First-principles data

Si2CGe (R3m, rhombohedral)
functional: TPSS
remark: doubtful
density of states within about 0.4 eV of the Fermi level: 0.246 states/eV per atom